Calculated properties

Task: estimate the r²SCAN+rVV10 with HSE06 band edges result for a film of I-42d CuAlSe2(110) on Fd-3m Si(110).
Answer: VBO (film relative to the substrate) -0.781 eV and CBO (film relative to the substrate) 0.413 eV